Computed values

Scandium substituting for zirconium in tetragonal MgZr2As2 (P4/mbm, No. 127) (site fraction 1/12) was studied in HSE12, where its average DOS within approximately ±0.4 eV of the Fermi level equals 0.239 states/eV per atom. Ir substituting for Pt in Zr2PtSi2 (P4/mbm) (1 in 6) was studied in PBEsol, where its average DOS within approximately ±0.4 eV of the Fermi level equals 0.449 states/eV per atom. Barium substituting for strontium in rhombohedral Sr2Rh3Sn (R-3m, No. 166) (site fraction 1/8) was studied in HSE06, where its average DOS within approximately ±0.4 eV of the Fermi level equals 0.384 states/eV per atom. Chromium substituting for zirconium in cubic zirconium nitride (doped with 6.25% chromium) was studied in r2SCAN, where its average DOS within approximately ±0.4 eV of the Fermi level equals 0.344 states/eV per atom, its spin polarization near EF equals 9.55 % and its largest atomic spin magnetic moment equals 2.550 μB. Ti2CuSn (P4/mmm) was studied in PBEsol, where its average DOS within approximately ±0.4 eV of the Fermi level equals 1.010 states/eV per atom. Within HISS, BaCa3Sr4Cd8 (R3m) (remark: doubtful) is found to have an average DOS within approximately ±0.4 eV of the Fermi level of 0.651 states/eV per atom. Within HSE06, PtNi3Al4 (I4/mmm) is found to have an average DOS within approximately ±0.4 eV of the Fermi level of 0.317 states/eV per atom. Within PBEsol, orthorhombic La2Ru5Si4 (Fmmm, No. 69) is found to have an average DOS within approximately ±0.4 eV of the Fermi level of 0.392 states/eV per atom. Within r²SCAN+D3(BJ), chlorine substituting for sulfur in trigonal Hf3SSe3Te2 (P3m1, No. 156) (site fraction 1/4) is found to have an average DOS within approximately ±0.4 eV of the Fermi level of 0.252 states/eV per atom. I substituting for Te in AgBiTe2 (R-3m) (1 in 14) was studied in HSE06 (remark: doubtful), where its average DOS within approximately ±0.4 eV of the Fermi level equals 0.214 states/eV per atom. Within HSE06, a neutral Mo vacancy in W3Mo3Al2 (R32) (32-atom cell) is found to have an average DOS within approximately ±0.4 eV of the Fermi level of 0.374 states/eV per atom. Pd substituting for Pt (site 2 of 3) in RhPt3Zn4 (P4/mmm) (8.33% Pd) was studied in HSE06, where its average DOS within approximately ±0.4 eV of the Fermi level equals 0.168 states/eV per atom. A neutral Al vacancy (site 1 of 5) in In3Al5N6P2 (P3m1) (64-atom cell) was studied in vdW-DF2, where its average DOS within approximately ±0.4 eV of the Fermi level equals 0.148 states/eV per atom. Hf substituting for Zr (next to 4 Au, 4 In and 4 Zr) in Zr3Au2In (P4/mmm) (1 in 12) was studied in HSE06, where its average DOS within approximately ±0.4 eV of the Fermi level equals 0.714 states/eV per atom. Within r²SCAN+rVV10, hafnium substituting for vanadium in tetragonal V2MoSi (P4_2/mmc, No. 131) (site fraction 1/16) (remark: doubtful: the average over energy may be far from the value at the Fermi level itself, and can even change the other way) is found to have an average DOS within approximately ±0.4 eV of the Fermi level of 0.770 states/eV per atom. Zinc substituting for gallium (4-fold site) in orthorhombic Y2Ir4NiGa3 (C222, No. 21) (site fraction 1/9) was studied in r2SCAN, where its average DOS within approximately ±0.4 eV of the Fermi level equals 0.618 states/eV per atom. A neutral barium-on-strontium antisite defect in tetragonal Ba2SrCa (P4mm, No. 99) (32-atom simulation cell) was studied in r²SCAN+SOC, where its average DOS within approximately ±0.4 eV of the Fermi level equals 1.339 states/eV per atom. Within HSE06, trigonal diniobium carbide (P-3m1, No. 164) is found to have an average DOS within approximately ±0.4 eV of the Fermi level of 0.286 states/eV per atom. Within r2SCAN, Se substituting for S (next to 1 Mg and 3 Ti) in Mg2ScTi3S8 (R-3m) (1 in 16) (remark: doubtful: the average over energy may be far from the value at the Fermi level itself, and can even change the other way) is found to have an average DOS within approximately ±0.4 eV of the Fermi level of 0.638 states/eV per atom. Within HSE06+D3(BJ), a neutral platinum-on-sulfur antisite defect (site 3 of 6) in trigonal Nb2Pt3S6Se4 (P3m1, No. 156) (45-atom simulation cell) is found to have an average DOS within approximately ±0.4 eV of the Fermi level of 0.258 states/eV per atom. A neutral Nb vacancy (site 2 of 3) in Ta3Nb5 (P4/mmm) (32-atom cell) was studied in HSE06, where its average DOS within approximately ±0.4 eV of the Fermi level equals 1.115 states/eV per atom. A neutral Mn vacancy in Mn2Ni5Si (Pbam) (32-atom cell) was studied in r2SCAN, where its average DOS within approximately ±0.4 eV of the Fermi level equals 0.474 states/eV per atom, its spin polarization near EF equals -4.79 %, its total spin magnetic moment of the cell equals 34.98 μB and its largest atomic spin magnetic moment equals 3.703 μB. A neutral missing tungsten atom in tetragonal TiTaWRu (P4mm, No. 99) (32-atom simulation cell) was studied in HSE06, where its average DOS within approximately ±0.4 eV of the Fermi level equals 0.540 states/eV per atom. A neutral magnesium-on-indium antisite defect (site 2 of 2) in rhombohedral MgIn2VO6 (R3, No. 146) (40-atom simulation cell) was studied in PBEsol, where its average DOS within approximately ±0.4 eV of the Fermi level equals 0.326 states/eV per atom, its spin polarization near EF equals 89.94 %, its total spin magnetic moment of the cell equals 3 μB and its largest atomic spin magnetic moment equals 0.727 μB. Within WC, a neutral Ta-on-Al antisite (12-fold site) in TaCoAl5 (P4/mmm) (28-atom cell) is found to have an average DOS within approximately ±0.4 eV of the Fermi level of 0.459 states/eV per atom. Within r²SCAN+SOC, a neutral missing germanium atom (5-fold site) in tetragonal La2AgCu4Ge3 (P-4m2, No. 115) (30-atom simulation cell) is found to have an average DOS within approximately ±0.4 eV of the Fermi level of 0.394 states/eV per atom. Nickel substituting for platinum in tetragonal RuPt (P4/nmm, No. 129) (site fraction 1/16) was studied in r2SCAN, where its average DOS within approximately ±0.4 eV of the Fermi level equals 0.901 states/eV per atom. cubic RuFe2Ga (F-43m, No. 216) was studied in WC, where its average DOS within approximately ±0.4 eV of the Fermi level equals 1.056 states/eV per atom, its spin polarization near EF equals -1.53 % and its largest atomic spin magnetic moment equals 2.603 μB. Within PBEsol, a neutral hafnium-on-zirconium antisite defect (next to 2 C and 4 N) in triclinic Hf3Zr3CN3 (P1, No. 1) (30-atom simulation cell) is found to have an average DOS within approximately ±0.4 eV of the Fermi level of 0.543 states/eV per atom. orthorhombic Y7Ni2Te2 (Imm2, No. 44) was studied in AM05, where its average DOS within approximately ±0.4 eV of the Fermi level equals 0.926 states/eV per atom. Within r2SCAN, monoclinic Zr2NiGe2 (C2/m, No. 12) is found to have an average DOS within approximately ±0.4 eV of the Fermi level of 0.486 states/eV per atom. Within mBEEF, Mo substituting for Ti in TiPt7 (C2/m) (1 in 4) is found to have an average DOS within approximately ±0.4 eV of the Fermi level of 0.883 states/eV per atom.